Computed values

transition-state theory on HSE06//r²SCAN+rVV10 with r²SCAN+rVV10's prefactor predicts that an isolated Pd adatom on single-layer hexagonal BN (remark: the same calculation in r2SCAN+rVV10 missed its lab check on barriers; only a scale, as the barrier is under 3 kT) has a site-to-site jump frequency per path along the easiest direction at 400 °C of 1.1e+11 s⁻¹.

r²SCAN ΔSCF on r²SCAN+rVV10 geometries predicts that a Cl atom (bonded to Si) of intact adsorbed SiH2Cl2 on bare (10-10) face of beta-Si3N4 (at a coverage of 0.76/nm²) (remark: its lab check passed, but had no case like this; at best metastable, as a reacted form is lower) has a Cl 2p3/2 core-level binding energy (CLBE, from the surface's pre-adsorption vacuum level, aligned to one measured peak) of 206.30 eV.

optB88-vdW on rev-vdW-DF2 geometries gives an ordered monolayer of the phosphonic acid C10H6F17O3P (R-PO(OH)2 → RPO3H* + ½ H2, R = 1H,1H,2H,2H-perfluorodecyl) on bare WC(0001), ending in W (3.42 × 10¹⁴ molecules/cm², 1 per cell) (remark: this kind of calculation missed its lab check; such changes were mostly too negative; noisy by about 0.05 eV) a work function difference (coated minus uncoated) of -0.69 eV.

transition-state theory on r²SCAN+rVV10 predicts that the reaction P-O + HBr → P-Br + H-O of one molecule with one P-O bond in borophosphosilicate glass (BPSG) with 3 B and 2 P atoms per 14 Si atoms (Si28B6P4O75 cell) (for cleavage of one typical 1.56 Å bond between the P under attack (bound to 4 O) and the departing O (bound to 1 P and 1 Si, bond angle 138°)) (remark: not checked against measurements; the glass is a bond-switching model; rough, as the saddle's unstable mode wasn't resolved; no tunnelling or back reaction) has a decadic logarithm of the kinetic prefactor in s⁻¹ with the zero-point vibrational term at 25 °C of 11.3, a decadic logarithm of the kinetic prefactor in s⁻¹ with the zero-point vibrational term at 400 °C of 11.9 and a decadic logarithm of the kinetic prefactor in s⁻¹ with the zero-point vibrational term at 900 °C of 12.0.

r²SCAN+rVV10 predicts that the reaction O(g) → O(surface) on Ge(100)-(2×1):Cl (one Cl per dimer atom) with 3.1 O per nm² adsorbed (in-plane supercell area: 1.28 nm2) (remark: this method missed its lab check on metals; a rebuilt layer, which a real surface needn't reach) has an average ΔE of reaction over the coverage range from zero to the present coverage of -5.31 eV.

RPBE predicts that Mg_3 on clean RuO2(110) (lowest-energy geometry found, no chemical reaction with the support) (remark: the same calculation in r2SCAN+rVV10 missed its lab check; rests on an intact structure that is metastable against reacting with the surface; the slab's magnetism may be an artefact) has an island binding energy per atom with respect to well-separated adatoms (> 0 if bound) of -0.06 eV, an E_detach (one atom to an isolated adatom) of -0.27 eV, an E_form per atom (vs. bulk metal) of -1.13 eV and a cluster binding energy per atom with respect to atoms in vacuum (> 0 if bound) of 2.46 eV.

r²SCAN-D4/SMD//B3LYP-D4 gives the aqueous cleavage of the Si-C bond of Si(OH)3-CH3 (a cluster model of a low-k organosilicate) by acid hydrolysis with H3O⁺ (4 further explicit waters, etchant at 1 mol/L, dissociative path) (remark: this method missed its lab check; probably too high, as the hydronium must stay beside the bond) a ΔGRC relative to isolated reactants (T = 25 °C) of 15.4 kJ mol⁻¹, a Gibbs energy of the first intermediate relative to the separated reactants (with the bond broken and nothing in its place, 25 °C) of 110.0 kJ/mol, a ΔG(INT2) vs. separated reactants (bond broken, site left vacant, 25 °C) of 117.6 kJ mol⁻¹ and a product-complex free energy at 25 °C, referenced to the free reactants of -70.3 kJ mol⁻¹.

DFT-r2SCAN gives ZrAl3 (zirconium trialuminide) (space group I4/mmm) (D0₂₃, [110] uniaxial tensile stress, other stress components relaxed to zero) an E_strain at tensile strain ε = 1% of 1.3 meV atom⁻¹, an E_strain at tensile strain ε = 2.5% of 7.6 meV atom⁻¹, an E_strain at tensile strain ε = 5% of 28.2 meV atom⁻¹, an E_strain at tensile strain ε = 7.5% of 58.7 meV atom⁻¹, an E_strain at tensile strain ε = 10% of 96.2 meV atom⁻¹ and an E_strain at tensile strain ε = 12.5% of 138.1 meV atom⁻¹.

DD-PBE0 on HSE06 geometries gives the Va_O-Al_Ge complex in argutite (germania) (charge 0, spin 1/2, about C2v symmetry, nucleus: Ge with 6 O at 1.86 to 1.93 Å, 3.41 Å from the atom with the most spin) (remark: this charge is never the stable one) a ⁷³Ge NQCC (eQV_zz/h) of 13.8 MHz and a Voronoi spin population of the atom of 0.020 electrons.

DFT-HSE06 predicts that the Si_Al-N_O complex in theta-aluminum oxide (charge +1, spin 1/2, on the Al site with 4 O at a mean 1.77 Å and the O site with 3 Al at a mean 1.79 Å, about C1 symmetry, nucleus: Al with 3 O at 1.74 to 1.78 Å and 1 N at 1.86 Å, 1.86 Å from the atom with the most spin) (remark: the isotropic part lacks core polarization) has a ²⁷Al Fermi contact coupling A_iso of -29.7 MHz and a ²⁷Al dipolar hyperfine coupling b (A∥ = a_iso + 2b) of -0.56 MHz.

DFT-HSE06 gives the B_Si-B_Si complex in zinc-blende silicon carbide (3C polytype, charge -1, spin 1/2, about Cs symmetry, nucleus: C with 1 B at 1.65 Å and 3 Si at 1.90 to 1.91 Å, 3.14 Å from the atom with the most spin, mean of 2 alike) a ¹³C hyperfine tensor eigenvalue with the smallest absolute value of 5.89 MHz, a ¹³C hyperfine tensor eigenvalue with the second-largest absolute value of 6.16 MHz, a largest-magnitude principal value of the ¹³C hyperfine tensor of 15.3 MHz and a part of the ¹³C hyperfine constant a_iso due to core-electron spin polarization of -2.94 MHz.

DD-RSH-CAM predicts that Ru_Ba in rhombohedral BTO has a nearest-neighbor Ru-O distance (charge state +4) of 1.58 Å, a Δr(Ru) from the lattice site, q = +4 of 1.11 Å, a nearest-neighbor Ru-O distance (charge state +2) of 1.88 Å, a Δr(Ru) from the lattice site, q = +2 of 1.01 Å, a nearest-neighbor Ru-O distance (charge state +1) of 1.88 Å and a Δr(Ru) from the lattice site, q = +1 of 0.99 Å.

r²SCAN+rVV10 predicts that wurtzite AlN alloyed with In and La at 16.7% and 16.7% of the cation sites, respectively (stress-free, one Al32In8La8N48 SQS, most favourable unconstrained ferroelectric reversal path identified in a cell of 48 f.u.) has a transition-state volume per cation of 25.89 Å^3, a c/a ratio at the transition state of 1.636 and a calculated bandgap (at the transition state) of 1.96 eV.

rev-vdW-DF2 gives the formation of N(CH3)2* and NH2* from (CH3)2NNH2* on molybdenum (110) precovered with C6H6 at an areal density of 1.7 × 10¹⁴ cm⁻² (periodic surface cell of 1.75 square nanometres) (remark: this method missed its lab check on clean surfaces' barriers; any barrier to entering the layer is left out) a transition-state energy referenced to the vapor-phase reactant of -1.13 eV.

LAK on r²SCAN geometries gives an O atom (of a hydroxyl; neighbours Ga at 1.85 Å (which has 4 O), In at 2.27 Å (6 O), In at 2.40 Å (6 O); H at 0.977 Å; 0.98 Å from the defect) at interstitial H (charge -1; as a hydroxyl; nearest metals Ga at 2.3 Å, In at 2.6 Å, In at 2.8 Å, Ga at 3.0 Å and In at 3.3 Å) in a-InGaO (In:Ga = 3:1) (remark: such values missed their lab check; a learned potential made the glass; the structure isn't a minimum in HSE06; it may ionize in a larger cell; metals trap two of the electrons, and in HSE06 such forms are almost never as stable as charge +1; includes a lasting rearrangement of the glass) an electric quadrupole coupling constant C_Q of the O-17 nucleus of -5.46 MHz and an asymmetry ηQ of the quadrupole coupling tensor of 0.66.

transition-state theory with Eckart tunneling on r²SCAN-D4//ωB97X-D3(BJ) predicts that the gas-phase protolysis Pt(CH3)2CpCl + HCl → Pt(CH3)CpCl2 + CH4 (remark: the same calculation in ωB97M-V missed its lab check on rates) has a common logarithm of the high-pressure limiting rate coefficient in cm³ molecule⁻¹ s⁻¹ at 100 °C of -30.3, a common logarithm of the high-pressure limiting rate coefficient in cm³ molecule⁻¹ s⁻¹ at 200 °C of -26.7, a common logarithm of the high-pressure limiting rate coefficient in cm³ molecule⁻¹ s⁻¹ at 300 °C of -24.3 and a common logarithm of the high-pressure limiting rate coefficient in cm³ molecule⁻¹ s⁻¹ at 400 °C of -22.6.

HISS gives H_i near the interface between amorphous SiO2 and β-Ga2O3(-201) (5.2 Å into the β-Ga2O3 from interface 1, bonded to 1 O at charge +1, bonded to 1 Ga at charge -1) (remark: one site in one model; a metastable level in HSE06; the H stays a proton, with its electrons on the stack's own atoms; the same calculation in HSE06 missed its lab check) a (0/-1) charge transition level above the VBM of β-Ga2O3 of 3.63 eV.

DFT-r2SCAN predicts that the Y_Hf-N_O complex in monoclinic hafnia (minimum-energy configuration at every charge state) (remark: the supercell may bias an open shell's anisotropy; not checked against measurements) has a biaxial strain coefficient of the formation energy ((001) plane, tensile strain positive) in charge state +3, Fermi energy at the valence-band maximum of -143 meV/% and a rate of change of formation energy with axial tensile strain, stress applied along [100] only, charge +3, electron chemical potential at the valence band maximum of -73 meV/%.

RPBE + a Boltzmann size-effect model predicts that intermetallic Lu2Au2In (space group P4/mbm) (grain-boundary-free, perfectly rough surfaces (p = 0), orientationally averaged) (remark: not checked against measurements; its bulk resistivity comes from a calculation that missed its lab check; the phonons aren't converged; the lattice has imaginary phonons at 295 K in one or more functionals) has a resistivity at 295 K for a film thickness of 5 nm of 65.7 μΩ·cm, a resistivity at 295 K for a film thickness of 10 nm of 54.8 μΩ·cm, a resistivity at 295 K for a film thickness of 20 nm of 49.4 μΩ·cm and a resistivity at 295 K for a film thickness of 50 nm of 46.3 μΩ·cm.

CCSD(T)//ωB97X-D3(BJ) predicts that the gas-phase protolysis GeH4 + H2O2 → GeH3OOH + H2 (remark: the same calculation in ωB97M-V missed its lab check on activation energies; its basis overbinds saddles with such heavy atoms, so the barrier is probably too low) has an enthalpic barrier at 298 K from infinitely separated reactants along the singlet reaction path of 186.6 kJ mol⁻¹.

binary-encounter-Bethe (BEB) theory on G0W0 levels//ωB97X-D3(BJ) gives gaseous Hf(MeCp) (name: (methylcyclopentadienyl)hafnium) (remark: not checked against measurements) an electron-impact ionization rate constant (Maxwellian EEDF, Te = 2 eV) of 4.3e-15 m³/s, an electron-impact ionization rate constant (Maxwellian EEDF, Te = 3 eV) of 1.7e-14 m³/s, an electron-impact ionization rate constant (Maxwellian EEDF, Te = 5 eV) of 6.2e-14 m³/s and an electron-impact ionization rate constant (Maxwellian EEDF, Te = 10 eV) of 2.1e-13 m³/s.

transition-state theory with Eckart tunneling on CCSD(T)//ωB97X-D3(BJ) (ωB97X-V for some structures) predicts that the insertion WF6(g) + GeH2(g) → W(GeH2F)F5(g) (remark: the same calculation in ωB97M-V missed its lab check on rates; may be far slower at low pressure; its basis overbinds saddles with such heavy atoms, so the barrier is probably too low) has a common logarithm of the high-pressure limiting rate coefficient in cm³ molecule⁻¹ s⁻¹ at 100 °C of -15.9, a common logarithm of the high-pressure limiting rate coefficient in cm³ molecule⁻¹ s⁻¹ at 200 °C of -15.2, a common logarithm of the high-pressure limiting rate coefficient in cm³ molecule⁻¹ s⁻¹ at 300 °C of -14.7 and a common logarithm of the high-pressure limiting rate coefficient in cm³ molecule⁻¹ s⁻¹ at 400 °C of -14.4.

ωB97M-V/SMD//B3LYP-D4 gives the third transition state in the aqueous cleavage of the Si-Si bond of SiF3-SiF3 (a cluster model of silicon) by HF2⁻ (3 further explicit waters, etchant at 1 mol/L, associative path; at this point: Si-Si breaks) a Si–Si(leaving group) Wiberg bond index of 0.07, an intrinsic atomic orbital (IAO) charge on the Si center of 2.07 e and an IAO atomic charge on the departing Si atom of 0.99 e.

harmonic transition-state theory on optB88-vdW//rev-vdW-DF2 predicts that the reaction cyclo[C(CH2CH3)(SiCl2)CHCHCHCH]* → (EtCp)* + SiCl2* on Co/Si-terminated CoSi2(110) (remark: the same calculation in rev-vdW-DF2 missed its lab check on barriers) has a log10 k_fwd (s⁻¹) at 200 °C of 6.8, a log10 k_fwd (s⁻¹) at 300 °C of 8.1, a log10 k_fwd (s⁻¹) at 400 °C of 8.9 and a log10 of the reverse rate coefficient in s⁻¹ per surface site at 300 °C, for unit coverages of the reacting species of 6.3.